Computed values

formula  method  remark  result
rhombohedral RbSmO₂(0001) on cubic ZrO₂(111)  r²SCAN+rVV10 with HSE06 band edges  4f levels left out  valence-band offset (RbSmO₂ minus ZrO₂) 3.94 eV; conduction-band offset (RbSmO₂ minus ZrO₂) 3.83 eV
rhombohedral PdCoO₂(0001)/monoclinic As₂Te₃(100) stack  r²SCAN+rVV10  -  d_min (film–substrate) 2.33 angstrom; interface dipole potential step ΔV 0.02 eV
Pnma MoO3(100) on I-42m Cu2ZnSiTe4(001)  r²SCAN+rVV10 with HSE06 band edges  -  valence-band offset (MoO₃ minus Cu₂ZnSiTe₄) -2.32 eV; conduction-band offset (MoO₃ minus Cu₂ZnSiTe₄) 0.01 eV
RhSb on Si(111)  DFT (r2SCAN)  -  interface energy per unit area -0.09 J/m²